| Compound | Symmetry | Case | Functional | Remark | Result |
|---|---|---|---|---|---|
| monoclinic NbPt2S8Sn | C2/m, No. 12 | neutral Sn self-interstitial, 24-atom cell | r2SCAN | doubtful: the average over energy may be far from the value at the Fermi level itself, and can even change the other way | mean density of states in a window of roughly ±0.4 eV centred on EF 0.327 states/eV per atom |
| rhombohedral ordered Cd0.4Hg0.2Zn0.4Se(11-20) surface | R3m, No. 160 | 4.2 Å film | HSE06 | - | calculated E_gap 2.70 eV |
| monoclinic Al6Mo2ScTi7 | C2, No. 5 | - | HSE06 | - | mean atomic volume 16.1 Å^3/atom |
| trigonal HfN4Nb2V | P3m1, No. 156 | neutral vacancy on the Nb sublattice (site 1 of 2), 32-atom cell, from the pure elements | HSE06 | doubtful: it includes the strain energy of another functional's geometry | formation energy E_f 3.55 eV |
| monoclinic Pt3S4Se4Sn | Cm, No. 8 | isolated sheet, 1 layer | TASK | doubtful | electron affinity (EA) 4.66 eV |
| Al2PBi | I-42d | O substituting for P, 1 in 8 | MS0 | doubtful: it includes the strain energy of another functional's geometry | substitution energy E_sub -0.77 eV |
| orthorhombic ordered In0.5Ga0.5Te0.25S0.75 | Fmm2, No. 42 | - | r2SCAN | - | mean S–neighbor distance (2 nearest neighbors) 2.304 Å |
| MoV2 | - | (110)-oriented film, about 11 Å thick, with Ge for the outermost V | HSE12s | - | calculated E_gap 0.00 eV |